Computed values

crystal; symmetry; case; functional; result
Ba2Cd2BiAsF2; P4mm; 1 + 1 superlattice; PET-MAD-S 1.6 (machine-learned potential); "Hill-averaged shear modulus GH 22.19 GPa; E_Hill 56.41 GPa; largest normal-mode wavenumber at the simulation cell's Brillouin-zone center 233.9 cm-1; ν_VRH 0.271; aggregate compressional wave velocity VP 3.232 km/s; vt (polycrystal) 1.811 km/s"
MoWS4; P-6m2, #187; -; rVV10; "Hill-averaged shear modulus GH 37.44 GPa; E_Hill 92.71 GPa; C11 216.6 GPa; C12 54.37 GPa; C13 13.05 GPa; C33 57.38 GPa"